DFT results

* RbHgInF6 in P312, on the lattice of RbHgScF6: r2SCAN mean nearest-neighbour (NN) spacing 2.186 Å, mean distance d_avg of the 6 nearest atoms from the In site 2.083 Å